Calculated properties

crystal, space group, case, functional, remark, result
wurtzite AlN, P6₃mc, "pair made of a N self-interstitial and a N self-interstitial, charge +1, spin 1/2, about C1 symmetry, nucleus: N with 2 N at 1.34 to 1.40 Å and 2 Al at 1.81 to 2.28 Å, part of the defect and with the most spin", r2SCAN on HSE06 geometries, -, ¹⁴N quadrupole coupling constant e²qQ/h 4.27 MHz; Voronoi spin population of the atom 0.418 electrons
"initially bare α-Al2O3(0001), after replacing 5.1 O per nm² by 2 Br each", -, 1.37 nm² cell, r2SCAN+rVV10, "a rebuilt layer, which a real surface needn't reach; from a provisional projection", "⟨ICOHP⟩ of intact Al–O back bonds, before modification, surface Al sites taking up 1 added Br -5.41 eV"
bare (0001)-oriented Co, -, "band of the bend of CH bonded to two C and Co (the 3rd highest in wavenumber of 3 such; 2 modes per cell) at the reacting site after the step aniline → NHPh* + H* (aniline dissociates at a bond to H), supercell cross-section 0.8 nm²", r2SCAN+rVV10, such values missed their lab check in r2SCAN+rVV10; the product may have lower forms, intensity-weighted average harmonic wavenumber 741 cm-1
Ti(CH3)Cp2 adsorbed on N/Ti-terminated TiN(100), -, -, rev-vdW-DF2, -, minimum adsorbate–surface Ti–N distance 2.02 angstrom; shortest bond between an Ti atom of the adsorbate and an Ti atom of the surface 2.83 angstrom; minimum adsorbate–surface C–Ti distance 2.40 angstrom; minimum adsorbate–surface H–Ti distance 2.13 angstrom; longest titanium-carbon bond length in the adsorbate 2.42 angstrom; intramolecular Ti–H bond length of the adsorbed species 1.98 angstrom
gaseous SiMeI2, -, name: diiodo(methyl)silicon, binary-encounter-Bethe (BEB) theory on G0W0 levels//ωB97X-D3(BJ), not checked against measurements, electron energy E_max at peak ionization cross section 56 eV
SiH₂Cl₂ adsorbed on hydroxyl-terminated MgO(111) with 13.1 bridging OH groups per nm², -, "intact molecule, surface coverage 1.09 nm^-2", r2SCAN+rVV10, "not checked against measurements; at best metastable, as a reacted form is lower in r2SCAN+rVV10; a bond of the surface opens", binding energy to the surface (negative if bound) -0.84 eV
aqueous cleavage of the Ge-O bond of Ge(GeH3)3-OGeH3 (a cluster model of germanium's native oxide) by F⁻, -, "3 additional explicit H₂O, etchant at 1 mol L⁻¹, associative reaction path", PBE0-D3(BJ)/SMD//B3LYP-D4, this method missed its lab check, complexation free energy at 25 °C (reactant complex minus separated reactants) 30.5 kJ/mol; Gibbs energy of the addition intermediate at 25 °C measured from the isolated reactants 48.9 kJ/mol; ΔG(separated reactants → product complex) at 25 °C 60.3 kJ/mol
GaP, F4̄3m, "In_Ga substitutional defect in the Ga core of a 60° full dislocation, Burgers vector 1/2⟨110⟩, line along ⟨110⟩, glide plane (111), core structure: glide set, with a 5/7 ring and a single period, one defect per 15.4 Å of line", HSE06 on r2SCAN geometries, the same calculation in r2SCAN missed its lab check in Si, binding energy to the dislocation (positive = attractive) at a Fermi level 0.28 eV above the VBM 0.40 eV; binding energy to the dislocation (positive = attractive) at a Fermi level 1.51 eV above the VBM 0.45 eV
diamond cubic Si, Fd3̄m, "pair made of a substitutional S atom and a substitutional Pt atom, spin magnetic moments of 1 and 2 μB in charge states +1 and 0, respectively", DD-r2SCAN, the spin is unsure, configuration coordinate displacement ΔQ for the +1/0 transition 1.46 amu^½ Å; ΔR_max between charge states +1 and 0 0.09 angstrom
a-Ga-Zn-O (cation ratio Ga:Zn = 5:1), -, "O atom (bonded to 3 Ga; 3.57 Å from the defect) at interstitial H (charge +1; as a hydroxyl; nearest metals Ga at 2.3 Å, Ga at 2.4 Å, Ga at 2.6 Å, Zn at 2.6 Å and Ga at 3.1 Å)", LAK on r2SCAN geometries, such values missed their lab check; a learned potential made the glass, ¹⁷O QCC (C_Q) 5.58 MHz
NiAl, Pm3̄m, "substitutional Sc on the Ni site, chemical potentials bounded by the elemental phases or spontaneous vacancy formation, competing compounds not considered", r2SCAN, not checked against measurements, "Sc impurity formation energy in the Ni-rich limit, referenced to bulk Sc 2.23 eV; Sc impurity formation energy in the Al-rich limit, referenced to bulk Sc 1.18 eV"
(101) surface of α-cristobalite SiO₂ with 4.9 Q³ silanols/nm², -, "band of the rock of CH3 bonded to Hf (the lower in wavenumber of 2 such; one mode per cell) at the reacting site after the step O-H* + HfCp2Me2 → O-Hf(C5H5)2Me* + CH4, supercell cross-section 1.6 nm²", PBEsol, "not checked against measurements; the product may have lower forms; less sure, as it couples to atoms that were held; rough, from few k-points", IR band intensity per simulation cell (sum over both field directions parallel to the surface) 5.2 km/mol
W, Im-3m, "randomly placed F atoms on W sites, 3.0 per 100 lattice sites", PBEsol, many defects may have changed form on relaxing, "atomic RMSD from ideal lattice sites 0.18 angstrom; maximum principal strain of any cell against the equal-volume ideal crystal, uncertainty up to 2 percentage points 0.1 %"
gaseous Mo(allyl)3, -, name: tris(allyl)molybdenum, binary-encounter-Bethe (BEB) theory on G0W0 levels//ωB97X-D3(BJ), not checked against measurements, peak electron-impact total ionization cross section (TICS) 32.8 Å²; electron energy E_max at peak ionization cross section 68 eV
α-quartz GeO₂, P3₁21, "pair made of a vacant O site and substitutional Hf on the Ge site, +1 charge state, S = 1/2, symmetry close to C1", HSE06, this charge is never the stable one, total spin population on the Ge atoms 0.64 electrons; total spin population on the Hf atoms 0.00 electrons; total spin population on the O atoms 0.36 electrons
bare β-Si3N4(0001), -, "C atom (bonded to 3 H and C; C-C 1.52 Å) of intact adsorbed GaEt3, coverage 0.67 per nm²", r2SCAN ΔSCF on r2SCAN+rVV10 geometries, "not checked against measurements; the surface is metastable, as it has a lower form; partly dissociated, with a bond stretched by over 18%; at best metastable, as a reacted form is lower", BE(C 1s) − BE(C 1s of C bonded to 3 H and C in gaseous GaEt3) 0.52 eV; initial-state part of the C 1s shift (relative to C bonded to 3 H and C in gaseous GaEt3) 2.24 eV; core-hole screening (final-state) term of the C 1s binding energy shift w.r.t. C with 3 H and one C neighbors in gas-phase TEGa -1.72 eV
amorphous In2O3, -, "reaction In-O + HCl → In-Cl + H-O of one molecule with one In-O bond, lowest found in a search over such bonds", rev-vdW-DF2 on r2SCAN+rVV10 geometries, the same calculation in r2SCAN+rVV10 missed its lab check on reaction energies; a learned potential made the glass; the search is unsure in glasses with a metal; the attacked bond doesn't fully break, energy of the product minus that of the free molecule plus the empty glass -0.19 eV
the reaction SiF2I2* → SiFI2* + F* on Mo/Si-terminated tetragonal MoSi2(110), -, -, rev-vdW-DF2, "this method missed its lab check; the barrier may be too low, as DFT didn't follow the whole path", reaction barrier measured from the adsorbed reactant 0.75 eV; saddle-point energy with respect to the gaseous reactant -1.42 eV
in-diffusion of H at Si/Ti-terminated C54-TiSi₂(131), -, "axes a < b < c, the most weakly bound atom of an adsorbed layer of 9.5 H atoms/nm² (7 per cell), with the others left on the surface, from its most stable site on the surface to that up to 2.15 Å deep, no tunneling", r2SCAN+rVV10 + harmonic transition-state theory on rescaled rev-vdW-DF2 geometries and vibrations, not checked against measurements, log10 k (k in s⁻¹) at 200 °C 3.2; log10 k (k in s⁻¹) at 300 °C 4.9; log10 k (k in s⁻¹) at 400 °C 6.1
"chlorinated monoclinic HfO2(-111), with 9.2 Cl per nm²", -, "reaction Hf* + 4 Cl* + 2 CNCH3(g) → Hf vacancy + HfCl4(CNCH3)2(g) at a top Hf atom (originally bonded to 4 O and 3 Cl), 1.31 nm² cell", rev-vdW-DF2//r2SCAN+rVV10, not checked against measurements; includes the strain of a crowded layer; may include a rearrangement of the surface, net reaction energy per atom removed -0.70 eV
ordered Hf₀.₅Zr₀.₅O₂, Pc, "pair made of H at an interstitial site and substitutional Ta on the Hf site, μ_tot(q = -1) = 1 μB, μ_tot(q = -2) = 0 μB, q = -2 in a metastable atomic configuration", HSE06, a lower electronic state was found; the host also self-traps holes; such values missed their lab check, "spectral width of the emission at T = 0 K (h⁺ capture, initial q = -2) 0.49 eV"
a-In–Ga–Zn–O with cation ratio In:Ga:Zn = 2:1:3, -, "In atom (bonded to 6 O; 3.85 Å from the defect) at an O vacancy (charge +2; the missing O was bonded to 2 In and 1 Zn; nearest metals In at 2.3 Å, In at 2.5 Å, Zn at 2.8 Å, Ga at 2.9 Å and Ga at 3.0 Å)", LAK on r2SCAN geometries, "such values missed their lab check, which had only other elements; a learned potential made the glass", ¹¹⁵In nuclear quadrupole coupling constant (C_Q) -132 MHz
ScN, Fm3̄m, [110] tensile deformation with full transverse and shear relaxation, r2SCAN, past the first instability in r2SCAN, true stress at 7.5% elongation 24.7 GPa; true stress at 10% elongation 30.5 GPa; true stress at 12.5% elongation 35.3 GPa; true stress at 15% elongation 39.1 GPa; true stress at 17.5% elongation 42.2 GPa; true stress at 20% elongation 44.5 GPa
wurtzite GaN, P6₃mc, "pair made of a vacant N site and substitutional Mn on the Ga site, charge +2, spin 3/2, about Cs symmetry, nucleus: Ga with 3 N at 1.89 Å, 3.45 Å from the atom with the most spin", DD-PBE0 on HSE06 geometries, may be spin-contaminated, ⁶⁹Ga quadrupole coupling constant 88.1 MHz; Voronoi spin population of the atom -0.129 electrons